When a (110) film of MgYPt2 (about 7 Å thick) is calculated with rev-vdW-DF2 (remark: doubtful), the density of states N(E) averaged over approximately EF ± 0.2 eV is 0.305 states/eV per atom. We ran r²SCAN+rVV10 on the (101) surface of Pd4 Si4 Sr1 [I4/m] (8.0 Å film) (remark: doubtful: it includes the strain energy of another functional's geometry) and found that its surface energy per unit area is 1.46 J/m^2. When a (11-20) film of PtPdNi2 (about 8 Å thick, with Zn for the outermost Pd) is calculated with optB88-vdW, the density of states N(E) averaged over approximately EF ± 0.2 eV is 1.397 states/eV per atom, the electron spin polarization in an energy window around EF is -64.40 % and the highest spin moment of any atom is 0.792 μB. We ran TM on Au substituting for Fe in Lu2FeS4 [Fd-3m] (1 in 4) and found that its density of states N(E) averaged over approximately EF ± 0.4 eV is 0.300 states/eV per atom, its electron spin polarization in an energy window around EF is -74.65 %, its net μ_spin per cell is 12.99 μB and its highest spin moment of any atom is 3.451 μB.